First-principles data

tetragonal Sr₂Cu₃O₄I₂ in I4/mmm by r2SCAN shifted to the HSE06 gap -> zero-frequency electronic refractive index 2.12, high-frequency relative permittivity 4.50, RI at 589 nm 2.31, optical birefringence (λ → ∞) 0.345, Δn(589 nm) 0.558, direct absorption edge (α = 1 μm⁻¹) 2.69 eV
monoclinic LaCu₂O₄ in C2/c by r2SCAN -> volume 12 Å3/atom